First-principles data

Compound	Symmetry	Functional	Result
AgSbTe	C2/m	r2SCAN+rVV10	lightness in the CIE L*a*b* color space 82; CIELAB a* 0.00; color parameter b* -1; C* 1
K2RhF6	P-3m1	r2SCAN	antiferromagnetic ordering temperature 3.6 K; magnetic transition temperature (MFA) 10 K; Weiss constant θ -8.9 K; magnon energy bandwidth 5.4 meV; spin-wave velocity along the fastest direction 3.4 km s⁻¹; lowest magnon velocity 0.82 km s⁻¹
Li2BiPaO6	R-3	r2SCAN with spin–orbit coupling	r²SCAN bandgap including SOC 2.25 eV
Ca-Au-Al compound CaAu4Al4	P42/nmc	r2SCAN	magnitude of e²qQ/h at the Al site 3.26 MHz; maximum aluminum nuclear quadrupole resonance (NQR) frequency 0.940 MHz